Simulation summary

When Cl on C's site next to a vacancy of Si in 4H-SiC [P63mc] (4H polytype, charge +1, spin 1, on the hexagonal site of Si and the quasi-cubic site of C, about Cs symmetry, nucleus: C with 3 Si at 1.82 to 1.83 Å, 3.33 Å from the atom with the most spin) is calculated with HSE06, the principal ¹³C hyperfine value (smallest in size) is 36.7 MHz, the principal ¹³C hyperfine value (middle in size) is 37.8 MHz, the principal ¹³C hyperfine value (largest in size) is 94.7 MHz and the core-polarization part of the isotropic ¹³C hyperfine coupling is -21.8 MHz. When nitrogen at an interstitial site (Nᵢ) in cubic C [Fd3̄m] (charge 0, spin 1/2, about C2v symmetry, nucleus: C with 4 C at 1.42 to 1.58 Å, 1.42 Å from the atom with the most spin, mean of 2 alike) is calculated with HSE06, the principal ¹³C hyperfine value (smallest in size) is -23.7 MHz, the principal ¹³C hyperfine value (middle in size) is -25.8 MHz, the principal ¹³C hyperfine value (largest in size) is -29.0 MHz and the core-polarization part of the isotropic ¹³C hyperfine coupling is 3.53 MHz.